Computed values

Compound & Case & Method & Remark & Segregation energy at the most stable site, relative to a substitutional site in bulk CuAl2 (negative = favorable segregation) [eV] \\
\hline
Cu-site Zn at the symmetric tilt grain boundary with (101) boundary plane and [010] tilt axis in θ-CuAl2 & one solute atom per 0.92 nm² & PBEsol & not checked against measurements; a lower structure of the clean boundary exists & -0.01 \\